CaSnN2 (R-3m) by r2SCAN meta-GGA => C11 314 GPa, C12 101 GPa, C13 71.6 GPa, C33 309 GPa, C44 94.2 GPa, C14 -18.0 GPa
Ba4GaSn (P-1) by r2SCAN meta-GGA => C24 0.1 GPa, C25 -0.1 GPa, C26 -4.0 GPa, C34 3.8 GPa, C35 -0.8 GPa, C36 3.3 GPa
Ba3Sr2CaO6 (C2/m, No. 12) by r2SCAN meta-GGA => C11 142 GPa, C12 53.4 GPa, C13 54.9 GPa, C22 142 GPa, C23 54.9 GPa, C33 153 GPa
W2Pd3Pt (Pmm2, No. 25) by r2SCAN meta-GGA => C11 471 GPa, C12 228 GPa, C13 125 GPa, C22 391 GPa, C23 215 GPa, C33 480 GPa